Computed values

Calculations on the etch step (*O)2SiF(OH) + HCl(g) → (*O)SiClF(OH) + *OH (HCl breaking the Si-O back bond) on hydroxylated α-quartz SiO2(0001) surface with a geminal silanol density of 9.7 OH/nm² (1.44 nm² cell) with r2SCAN+rVV10 (remark: the saddle covers only part of the step) yield a Bader charge of the reacting O atom in the activated complex of -1.53 e, a Bader charge of the reacting Si atom in the activated complex of 3.30 e, a Bader charge of the reacting Cl atom in the activated complex of -0.77 e and a Bader charge of the reacting H atom in the activated complex of 0.65 e.

With HSE06 on r2SCAN geometries, we obtain for an O atom (bonded to 3 In and 1 Zn; 3.62 Å from the defect) at interstitial H (charge +1; as a hydroxyl; nearest metals Ga at 2.3 Å, In at 2.7 Å, In at 2.8 Å, Ga at 2.8 Å and In at 3.0 Å) in InGaZnO4 with an amorphous structure (remark: such values missed their lab check; a learned potential made the glass; the sign means little, as η is near 1) a NQCC C_Q for ¹⁷O of -2.09 MHz.

With r2SCAN+rVV10//rev-vdW-DF2, we obtain for Ru(10-15) with adsorbed CCCHO (remark: the same calculation in rev-vdW-DF2 missed its lab check) a formation energy relative to CH4(g), H2O(g) and H2(g) of 3.31 eV.

Calculations on Al on Hf's site in monoclinic HfO2 (P21/c) (net spin 1 μB at charge 0 and 0 μB at charge -1) with r²SCAN (remark: the same atoms are lower as another defect; such energies were too low in their lab check) yield a photon energy of vertical emission on electron capture at charge 0, if radiative of 3.42 eV.